DFT results

Task: estimate the HSE06 hybrid DFT result for Ge on the La site adjacent to N on the O site in hexagonal lanthanum sesquioxide (#164) (charge +1, spin 1/2, on the O site with 4 La at a mean 2.39 Å, about C1 symmetry, nucleus: O with 5 La at 2.41 to 2.90 Å and 1 N at 2.75 Å, 2.75 Å from the atom with the most spin) (remark: this charge is never the stable one).
Answer: ¹⁷O isotropic hyperfine coupling constant -25.7 MHz, A_dip(¹⁷O) (A∥ = A_iso + 2A_dip) -18.5 MHz, ¹⁷O C_Q 0.89 MHz, EFG asymmetry parameter η 0.82, spin density integrated over the atom's Voronoi cell 0.110 electrons and s-orbital spin population in the atom's PAW sphere 0.004 electrons

Task: estimate the r2SCAN on HSE06 geometries result for Ga on the Al site adjacent to Mg on the Al site in alpha-aluminum(III) oxide (#167) (charge 0, spin 1/2, about C1 symmetry, nucleus: O with 2 Al at 1.84 to 1.95 Å and 1 Mg at 2.02 Å, with the most spin) (remark: in a test radical the isotropic part was over 25% off the all-electron value).
Answer: ¹⁷O isotropic hyperfine coupling constant -76.0 MHz and A_dip(¹⁷O) (A∥ = A_iso + 2A_dip) -94.7 MHz

Q: What does HSE06 hybrid DFT give for Ti on the Hf site in hafnon (hafnium(IV) silicate) (charge +1, spin 1/2, about C1 symmetry, nucleus: O with 1 Si at 1.65 Å and 2 Hf at 2.17 to 2.26 Å, 2.41 Å from the atom with the most spin)?
A: The ¹⁷O isotropic hyperfine coupling constant is -34.6 MHz, the A_dip(¹⁷O) (A∥ = A_iso + 2A_dip) is -37.0 MHz, the ¹⁷O C_Q is 3.08 MHz, the EFG asymmetry parameter η is 0.35, the spin density integrated over the atom's Voronoi cell is 0.219 electrons and the s-orbital spin population in the atom's PAW sphere is 0.006 electrons.

Q: What does HSE06 hybrid DFT give for Fe on the Y site in cubic yttrium sesquioxide (#206) (charge +1, spin 2, on the Y site with 6 O at a mean 2.28 Å, about Ci symmetry, nucleus: O with 1 Fe at 2.24 Å and 3 Y at 2.24 to 2.29 Å, 2.24 Å from the atom with the most spin, mean of 2 alike)?
A: The ¹⁷O isotropic hyperfine coupling constant is -12.0 MHz, the A_dip(¹⁷O) (A∥ = A_iso + 2A_dip) is -4.28 MHz, the ¹⁷O C_Q is -2.69 MHz, the EFG asymmetry parameter η is 0.06, the spin density integrated over the atom's Voronoi cell is 0.112 electrons and the s-orbital spin population in the atom's PAW sphere is 0.006 electrons.

Q: What does DD-PBE0 on HSE06 geometries give for Ag on the In site in bixbyite diindium trioxide (charge +1, spin 1/2, on the In site with 6 O at a mean 2.18 Å, about Ci symmetry, nucleus: O with 3 In at 2.14 to 2.20 Å and 1 Ag at 2.24 Å, 2.24 Å from the atom with the most spin, mean of 2 alike)?
A: The ¹⁷O isotropic hyperfine coupling constant is -55.3 MHz, the A_dip(¹⁷O) (A∥ = A_iso + 2A_dip) is -41.4 MHz, the ¹⁷O C_Q is -3.64 MHz and the spin density integrated over the atom's Voronoi cell is 0.257 electrons.

Task: estimate the DD-PBE0 on HSE06 geometries result for La on the Zr site adjacent to H in an interstitial position in HfZrO4 (hafnium zirconate) (#7) (polar orthorhombic phase, Hf and Zr in alternate (001) planes, charge +1, spin 1/2, about C1 symmetry, nucleus: O with 1 O at 2.07 Å, 2 Hf at 2.19 to 2.34 Å and 2 Zr at 2.22 to 2.26 Å, 2.07 Å from the atom with the most spin) (remark: a lower, rearranged state exists).
Answer: ¹⁷O isotropic hyperfine coupling constant -69.3 MHz, A_dip(¹⁷O) (A∥ = A_iso + 2A_dip) -65.7 MHz, ¹⁷O C_Q -6.44 MHz and spin density integrated over the atom's Voronoi cell 0.402 electrons

Task: estimate the r2SCAN on HSE06 geometries result for Hf on the Ge site adjacent to an O monovacancy in quartz-type germanium(IV) oxide (charge +1, spin 1/2, about C1 symmetry, nucleus: O with 2 Ge at 1.73 to 1.77 Å, 1.77 Å from the atom with the most spin) (remark: this charge is never the stable one; in a test radical the isotropic part was over 25% off the all-electron value).
Answer: ¹⁷O isotropic hyperfine coupling constant -109 MHz and A_dip(¹⁷O) (A∥ = A_iso + 2A_dip) -12.4 MHz

Task: estimate the HSE06 hybrid DFT result for Cd on the Si site in alpha-quartz silicon(IV) oxide (charge +2, spin 2, about C2 symmetry, nucleus: O with 2 Si at 1.59 to 1.63 Å, 2.47 Å from the atom with the most spin, mean of 2 alike) (remark: a lower, rearranged state exists; the ground state is unsure).
Answer: ¹⁷O isotropic hyperfine coupling constant -1.43 MHz, A_dip(¹⁷O) (A∥ = A_iso + 2A_dip) -4.75 MHz, ¹⁷O C_Q -4.94 MHz, EFG asymmetry parameter η 0.76, spin density integrated over the atom's Voronoi cell 0.102 electrons and s-orbital spin population in the atom's PAW sphere 0.002 electrons